Simulation summary

We ran HSE06 on LiCaP (space group Pnma, #62) and found that its calculated smallest valence-to-conduction band separation at the same k-point is 2.00 eV.
When GdHO (space group F-43m) is calculated with HSE06, the calculated smallest valence-to-conduction band separation at the same k-point is 4.88 eV and the calculated band gap with SOC is 4.68 eV.
When Zn2Ge2AsP3 (space group C2, #5) is calculated with HSE06, the calculated smallest valence-to-conduction band separation at the same k-point is 1.94 eV and the calculated band gap with SOC is 1.76 eV.
When Ba2LaInSe5 (space group Cmc21, #36) is calculated with HSE06, the calculated smallest valence-to-conduction band separation at the same k-point is 1.92 eV and the calculated band gap with SOC is 1.81 eV.
We ran HSE06 on Tl2Cu2Hf3Se8 (space group C2/m, #12) and found that its calculated smallest valence-to-conduction band separation at the same k-point is 1.41 eV and its calculated band gap with SOC is 1.25 eV.
We ran HSE06 on MgGeTeO6 (space group P42nm, #102) and found that its calculated smallest valence-to-conduction band separation at the same k-point is 3.15 eV.
When YInSe3 (space group R3m, #160) is calculated with HSE06, the calculated smallest valence-to-conduction band separation at the same k-point is 1.52 eV.
When BaCaCl4 (space group P2/c, #13) is calculated with HSE06, the calculated smallest valence-to-conduction band separation at the same k-point is 6.83 eV.